DFT results

the gas-phase oxidative addition RhH(PF3)3 + N2H4 → RhH(NH2)2(PF3)3
functional: ωB97X-D3(BJ)
remark: a species has a lower, rearranged form; a species is a high-lying quintet, not what would really form
nitrogen–nitrogen distance for the ruptured bond in the reaction product: 4.91 angstrom
Mayer index of the scissile N–N bond after cleavage, in the product: 0.00
interatomic distance of the shorter new Rh-N bond in the product: 2.01 angstrom
Rh-N Mayer bond order of the shorter new bond in the product: 0.93
rhodium–nitrogen separation, longer new bond in the product: 2.90 angstrom
product-state Mayer bond order of the longer Rh-N bond formed: 0.10